First-principles data

DFT-r2SCAN gives KSr2O6I (R-3) (-1.5% biaxial strain in the (11-20) plane) a lattice parameter c of 13.93 Å, a density of 4.793 g cm⁻³, an average nearest-neighbor distance ⟨dNN⟩ of 2.063 Å, a smallest first-neighbour distance of potassium of 2.500 Å, a largest K–ligand distance in the first coordination shell of 2.580 Å and an out-of-plane strain normal to (11-20) of 1.216 %.